Computed values

With DFT-PBE, we obtain for CdTiNSb (P3m1) an electron effective mass m* of 0.46 m_0. Calculations on AlB₃N₃P (No. 156) with r²SCAN+D3(BJ) yield an electron effective mass m* of 0.39 m_0. Calculations on Li2TaNbO6 (Fm-3m) with mBJ (remark: doubtful) yield an electron effective mass m* of 0.54 m_0. With PBE+D3(BJ), we obtain for W₄S₃Se₅ (No. 156) (+2% biaxial strain in (0001), no Poisson relaxation) an electron effective mass m* of 0.47 m_0. With r²SCAN+D3(BJ), we obtain for PHF₂ (No. 19) (biaxial ε∥ = -0.75%, (001) plane) (remark: doubtful) an electron effective mass m* of 0.75 m_0. Calculations on Cd₃Zn₅S₅Se₃ (No. 8) with DFT-PBE yield an electron effective mass m* of 0.12 m_0. With DFT-PBE, we obtain for Tl₂LiInCl₆ (No. 164) an electron effective mass m* of 0.91 m_0. With vdW-DF2, we obtain for InScAl₂N₄ (No. 8) an electron effective mass m* of 0.25 m_0. Calculations on In₂GaAlO₆ (No. 187) (P = 2 GPa) with DFT (r2SCAN) yield an electron effective mass m* of 0.27 m_0. With GFN1-xTB (tight binding), we obtain for W₄SeS₇ (No. 8) (remark: doubtful) an electron effective mass m* of 0.80 m_0. With AM05, we obtain for ScTaO₄ (No. 119) (uniaxially strained by +3% along [100]) an electron effective mass m* of 0.46 m_0. With DFT (r2SCAN), we obtain for ScAlN2 (P-4m2) an electron effective mass m* of 0.62 m_0. Calculations on Ba₃Ti₂ZrO₉ (No. 65) (biaxial ε∥ = -0.8%, (001) plane) with revTPSS yield an electron effective mass m* of 0.63 m_0. Calculations on Ba₃SnTi₂O₉ (No. 123) with DFT (r2SCAN) yield an electron effective mass m* of 0.70 m_0. With DFT (LDA), we obtain for InGa₂Al₂P₅ (No. 44) (biaxial ε∥ = -2.4%, (010) plane) an electron effective mass m* of 0.36 m_0. With DFT-PBEsol, we obtain for hexagonal Y₂O₃ (No. 164) (biaxial ε∥ = +1%, (0001) plane) an electron effective mass m* of 0.80 m_0. Calculations on Na₅LiS₆ (No. 38) (biaxial ε∥ = -0.75%, (001) plane) with DFT (r2SCAN) yield an electron effective mass m* of 0.37 m_0. With DFT-PBEsol, we obtain for ZnMn₃O₇ (No. 148) (biaxial ε∥ = +1%, (0001) plane) (remark: doubtful) an electron effective mass m* of 4.70 m_0. Calculations on YLuO₃ (No. 156) (biaxial ε∥ = -1.5%, (0001) plane) with LAK yield an electron effective mass m* of 0.55 m_0. With DFT-PBEsol, we obtain for beta-Si₃N₄ (uniaxially strained by +2.4% along [1-100]) (remark: doubtful) an electron effective mass m* of 0.50 m_0. Experimentally, Si3N4 (amorphous) has an electron mass of 0.5 m_e (film, approximate value). With DFT-PBEsol, we obtain for a nanosheet of PbSnI₆ (+2.4% in-plane biaxial strain) (remark: doubtful) an electron effective mass m* of 1.78 m_0. With PBE+D3(BJ), we obtain for InGa₅S₆ (No. 8) an electron effective mass m* of 0.19 m_0. Calculations on a sheet of TlI (+0.5% biaxial strain in its plane) with DFT-PBE yield an electron effective mass m* of 0.29 m_0. Calculations on YNbO₄ (No. 115) with r²SCAN+D3(BJ)-ATM (remark: doubtful) yield an electron effective mass m* of 0.69 m_0.